Computed values

| Formula | Space group | Functional | Remark | Energy relative to the composition-weighted average of PdTl2Cl6 and PdTl2Br6 in their Fm-3m forms [meV/atom] |
|---|---|---|---|---|
| tetragonal Br4Cl2PdTl2 | I4/mmm | r²SCAN | doubtful: the cell and its end members may not have kept one structure | 1.557 |